Simulation summary

formula, symmetry, system, method, remark, lattice thermal conductivity κ_L at 300 K for a boundary mean free path of 20 nm [W m⁻¹ K⁻¹], lattice thermal conductivity κ_L at 300 K for a boundary mean free path of 100 nm [W m⁻¹ K⁻¹], lattice thermal conductivity κ_L at 300 K for a boundary mean free path of 1000 nm [W m⁻¹ K⁻¹]
alpha-Al2O3, R-3c, "Fe on Al's site, charge +2, 3 unpaired electrons, no free-carrier scattering, 1e20 defects/cm³, averaged over directions", r2SCAN + T-matrix and Boltzmann transport, this method missed its lab check on dopants that give free carriers; the defect's scattering is probably a little low; leaves out scattering by the defect's spin or reorientation, 11.5, 18.8, 28.0